We ran PBEsol on C at the coincidence interface of Mo(110) with β-Si3N4(0001) (one solute atom per 1.05 nm², matched at 15:2 surface cells, rotated by 19.5°, Si3N4 strained by 3.6% and 1.5%) (remark: not checked against measurements; an idealized interface, with no sites tried inside the Si3N4) and found that its ΔE$_{seg}$ for the lowest-energy segregation site, bulk Mo interstitial reference (negative = attractive) is -1.56 eV.
We ran r2SCAN on O at the Σ11 (113)[1-10] symmetric tilt grain boundary in bcc Mo (substituting on the most compressed Mo site, one solute atom per 0.99 nm²) (remark: this method missed its lab check; the solute relaxes over 1 Å off that site) and found that its ΔE$_{seg}$ from a bulk Mo interstitial site (negative = attractive) is -1.85 eV.